DFT results

| formula | space group | method | calculated band gap [eV] |
|---|---|---|---|
| Cs10Rb2TiPb5Sn3S4 | No. 2 | HSE06 hybrid DFT | 1.37 |